{"formula": "F5 Se2 Si1", "sg": "No. 12", "xc": "DFT (LDA)", "electronic density of states near the Fermi level (within about 0.2 eV) [states/eV per atom]": 0.127}
{"formula": "C3 Ge1 Si4", "sg": "No. 215", "case": "under 8 GPa pressure", "xc": "HSE12", "electronic density of states near the Fermi level (within about 0.2 eV) [states/eV per atom]": 0.051}
{"formula": "V3Mo3Ni2", "sg": "R32", "xc": "DFT (r2SCAN)", "electronic density of states near the Fermi level (within about 0.2 eV) [states/eV per atom]": 1.058, "spin polarization near E_F [%]": 12.26, "max. atomic spin moment m_s [Bohr magnetons]": 0.566}
{"formula": "Al5 Rh4 Ti1", "sg": "No. 123", "xc": "DFT (PBEsol)", "electronic density of states near the Fermi level (within about 0.2 eV) [states/eV per atom]": 0.341, "VRH shear modulus G [GPa]": 95.50, "Hill Young's modulus E_H [GPa]": 243.6, "stiffness matrix element C11 [GPa]": 315.7, "stiffness matrix element C12 [GPa]": 109.7, "stiffness matrix element C13 [GPa]": 140.1}